First-principles data

| crystal | space group | case | method | remark | result |
|---|---|---|---|---|---|
| ruthenium metal | P6_3/mmc, no. 194 | Hf_Ru at the (0001) I2 stacking fault | DFT-r2SCAN | not checked against measurements | segregation energy at the site closest to the fault plane (negative = bound) -0.577 eV |
| tungsten | Im-3m, no. 229 | Pb_W at the unstable stacking fault along the 1/2[1-11] slip path on (110) | PBEsol on r2SCAN geometries | not checked against measurements | segregation energy at the site closest to the fault plane (negative = bound) -1.210 eV |
| gallium(III) arsenide | F-43m, no. 216 | interstitial helium at an intrinsic stacking fault on the (111) plane, defect charge of 0 | HSE06 on r2SCAN geometries (VASP) | not checked against measurements | segregation energy at the lowest-energy site in the fault (negative = bound) -0.194 eV |
| IrAl intermetallic | Pm-3m, no. 221 | Si substituting for Al at the (110) antiphase boundary, fault vector 1/2[1-11], slid laterally off the ideal configuration | RPBE on r2SCAN geometries | not checked against measurements; the reference site may not be converged | segregation energy at the site closest to the fault plane (negative = bound) -0.871 eV |
| SiC | F-43m | P on Si's site at the extrinsic stacking fault on (111), charge +1 | HSE06 on r2SCAN geometries | not checked against measurements | dopant segregation energy at the site closest to the fault plane, taken from the side of the polar fault with the lower dopant energy, negative values meaning segregation is favored 0.158 eV; minimum segregation energy over sites near the planar fault, for the side of the polar fault on which the defect has the lower energy, negative if bound to the fault 0.024 eV |
| indium(III) phosphide | F-43m, no. 216 | Be substituting for In at the (110) antiphase boundary, translated along the interface relative to the ideal geometry, total charge -1 | DFT-r2SCAN | not checked against measurements; the reference site may not be converged | segregation energy at the site closest to the fault plane (negative = bound) 0.130 eV; minimum segregation energy among sites near the fault, negative if attractive 0.069 eV |
| niobium metal | Im-3m, no. 229 | Al solute atom at an Nb lattice site, coherent TB on (112),, translated along the interface relative to the ideal geometry | PBEsol on r2SCAN geometries | not checked against measurements; the reference site may not be converged | segregation energy at the site closest to the fault plane (negative = bound) -0.093 eV |
| aluminum nitride | P6_3mc, no. 186 | N-site Si at an IDB* on the (10-10) plane, defect charge of -1 | PBEsol on r2SCAN geometries | not checked against measurements | segregation energy at the site closest to the fault plane (negative = bound) 0.029 eV; minimum segregation energy among sites near the fault, negative if attractive -0.013 eV |
| Pt | Fm-3m | Se on Pt's site at the intrinsic stacking fault on (111) | PBEsol on r2SCAN geometries | not checked against measurements; a lower structure may be missing; may be too low, as whole planes slid | segregation energy at the site closest to the fault plane (negative = bound) -0.503 eV |
| zinc(II) oxide | P6_3mc, no. 186 | Cu_Zn at the (11-20) prismatic stacking fault, shift vector 1/2[1-101], supercell charge -1 | HSE06 on r2SCAN geometries | not checked against measurements; the charge may not stay on the guest | segregation energy at the site closest to the fault plane (negative = bound) -0.455 eV |
| substitutional Br at the Ni site 3.3 Å below the Ni/Si-terminated NiSi(010) surface | - | lattice parameters b < a < c | RPBE on rescaled rev-vdW-DF2 geometries | the same calculation in rev-vdW-DF2 missed its lab check on pure metals; metastable, as a structure with a displaced host atom lies lower; reference state: metastable, as a structure with a displaced host atom lies lower | E_seg (vs. equivalent site 5.0 Å deep, negative when this site is preferred) -0.31 eV |
| RuAl | Pm-3m | Si on Ru's site at the antiphase boundary on (112), with a shift of 1/2[11-1], after sliding sideways from the ideal structure | DFT-r2SCAN | not checked against measurements; may be too low, as whole planes slid | segregation energy at the site closest to the fault plane (negative = bound) -1.122 eV |